Calculated properties

Si8C3Ge5 (Cm, #8) | MS2 | density of electronic states g(E) within roughly 0.4 eV on either side of the Fermi level: 0.125 states/eV per atom
ZrSi3C2Ge2 (P3m1) | rev-vdW-DF2 | density of electronic states g(E) within roughly 0.4 eV on either side of the Fermi level: 0.280 states/eV per atom
Pb3C2Ge (P63mc, #186) | PBE | density of electronic states g(E) within roughly 0.4 eV on either side of the Fermi level: 0.298 states/eV per atom
NbZrSi2O8 (I-4m2), +3.6% uniaxial strain along [001] | PBEsol | density of electronic states g(E) within roughly 0.4 eV on either side of the Fermi level: 0.286 states/eV per atom | elastic strain energy: 15.74 meV per atom | longitudinal stress in uniaxial tension (+) or compression (−): 12.65 GPa
WSb2 (Fdd2, #43), on the lattice of CrSb2 | PBE | density of electronic states g(E) within roughly 0.4 eV on either side of the Fermi level: 0.662 states/eV per atom
NbTi3O8 (C2/m), -1.2% biaxial strain in the (100) plane | PBEsol (remark: doubtful: the average over energy may be far from the value at the Fermi level itself, and can even change the other way) | density of electronic states g(E) within roughly 0.4 eV on either side of the Fermi level: 0.342 states/eV per atom
In2GaBi3 (C222) | PBE+D3(BJ) | density of electronic states g(E) within roughly 0.4 eV on either side of the Fermi level: 0.362 states/eV per atom
MoTaS3Se (P-3m1, #164), +2.4% uniaxial strain along [11-20], other dimensions held | PBE+D3(BJ) | density of electronic states g(E) within roughly 0.4 eV on either side of the Fermi level: 0.333 states/eV per atom | elastic strain energy: 6.031 meV per atom | longitudinal stress in uniaxial tension (+) or compression (−): 4.407 GPa
Al3B5Sb8 (Imm2) | PBE | density of electronic states g(E) within roughly 0.4 eV on either side of the Fermi level: 0.259 states/eV per atom
SbB2N3 (Amm2, #38), on the lattice of AlB2N3 | rev-vdW-DF2 | density of electronic states g(E) within roughly 0.4 eV on either side of the Fermi level: 0.404 states/eV per atom
BiSnIn4Au6 (C2/m, #12), -3.6% biaxial strain in the (010) plane, other dimensions held | r2SCAN (remark: doubtful: a control may not isolate what it is meant to, or may not be quite as described) | density of electronic states g(E) within roughly 0.4 eV on either side of the Fermi level: 0.364 states/eV per atom
Ni8SiGe3 (P-6m2), at 4 GPa | LDA | density of electronic states g(E) within roughly 0.4 eV on either side of the Fermi level: 0.546 states/eV per atom